Computed values

formula & space group & system & theory & remark & result \\
\hline
Hg3Be2Se4Te & #160 & - & HISS & - & volume 25.1 Å³/atom \\
Mn2FePtCo2 & #99 & - & MACE-MPA-0 (machine-learned potential) & - & formation energy -0.09 eV/atom \\
CaMg3Ti4N8 & #1 & - & PBEsol+DMFT & - & calculated band gap 3.35 eV \\
Ta8Nb2Pd & #12 & - & EV93 & - & density of states within about 0.4 eV of the Fermi level 0.966 states/eV per atom \\
Co3AlCu3 & #44 & - & GGA-PBEsol & - & volume 11.3 Å³/atom \\
CaPtInSn & #36 & P = 2 GPa & OFR2 & - & density of states within about 0.2 eV of the Fermi level 0.329 states/eV per atom \\
KCrS2O8 & #147 & - & GGA-PBEsol & doubtful & hole mass (harmonic mean over directions) 8.963 m_e \\
AgIr2Cu21 & #10 & - & r²SCAN & - & calculated band gap 0.00 eV \\
RbTlAu2I4 & I222 & - & LDA & doubtful: it includes the strain energy of another functional's geometry & formation energy -0.68 eV/atom \\
W2MoGa2 & #127 & - & PET-OMAD-S (machine-learned potential) & - & volume 14.9 Å³/atom \\
C3H5AuClN & #11 & P = 2 GPa & evGW0@r2SCAN & - & calculated smallest direct gap 5.741 eV \\
TaV2 & Cmmm & +0.8% uniaxial strain along [100] & SOGGA & - & density of states within about 0.2 eV of the Fermi level 1.607 states/eV per atom \\
Y4Au3Sb & #139 & lattice parameters set to Ca4Au3Sb values & GGA-PBEsol & - & calculated band gap 0.00 eV \\
purple plague (gold dialuminide) & - & biaxial ε∥ = -2%, (111) plane & LDA & - & density of states within about 0.2 eV of the Fermi level 0.294 states/eV per atom; mean Fermi velocity 10.64 10⁵ m/s; energy relative to the unstrained cell 8.055 meV/atom; mean in-plane stress, positive in tension -3.872 GPa \\
CoNb6 & #139 & - & TASK & - & calculated band gap 0.00 eV \\
Cu12Si5 & R32 & - & r²SCAN & - & formation energy 0.02 eV/atom \\
Mo2WPt6Cu3 & Cmmm & -2% biaxial strain in the (001) plane & EAM (force field) & - & volume 14.4 Å³/atom \\
Au5NiBi & #123 & - & r²SCAN & - & formation energy 0.12 eV/atom \\
Ta2Ge3 & #12 & - & MACE-MPA-0 (machine-learned potential) & - & volume 16.7 Å³/atom \\
SnZrO3 & #38 & - & AM05 & - & volume 14.4 Å³/atom \\
ZrMoSe2Te2 & P-3m1 & - & r2SCAN+rVV10 & - & volume 24.9 Å³/atom \\
Cs3SF & #221 & - & GGA-PBEsol & - & formation energy -1.62 eV/atom \\
CoIrGeSi3 & #160 & - & r²SCAN & - & formation energy -0.35 eV/atom \\
SbSe2 & #12 & biaxial ε∥ = -2%, (001) plane & LDA & - & electron effective mass 0.23 m_e \\